DFT results

crystal & space group & functional & result \\
\hline
C8H18BrLiN2O4 & Fdd2 & r²SCAN+rVV10 & energy above the convex hull 120 meV per atom; E$_{coh}$ 4.26 eV per atom; crystal density 1.52 g cm⁻³ \\
TlAg2AuBr8 & P-1 & r²SCAN+rVV10 & energy above the convex hull 28 meV per atom; E$_{coh}$ 2.41 eV per atom; crystal density 5.89 g cm⁻³; spin-orbit-corrected formation energy per atom -0.378 eV per atom \\